{"formula": "amorphous In2O3", "case": "nearest metal to an H on metal at an O vacancy holding two H (charge 0)", "xc": "HSE06 on r²SCAN geometries", "remark": "such values missed their lab check, which had only other elements; a learned potential made the glass; some sites aren't minima in HSE06; some sites include a lasting rearrangement of the glass", "site-averaged magnitude of C_Q for ¹¹⁵In (14 sites with In in that position) [MHz]": 271, "min. absolute ¹¹⁵In QCC (C_Q, 14 In sites) [MHz]": 146, "upper end of the range of ¹¹⁵In C_Q magnitudes at 14 indium sites [MHz]": 489, "spread (1 s.d.) in the absolute value of the nuclear quadrupole coupling constant C_Q of ¹¹⁵In among 14 sites where the atom is indium [MHz]": 88, "¹¹⁵In NQCC magnitude abs(C_Q), averaged over the 4 sites where it is bonded to 4 O and 1 H [MHz]": 291, "¹¹⁵In NQCC magnitude abs(C_Q), averaged over the 6 sites where it is bonded to 5 O and 1 H [MHz]": 278}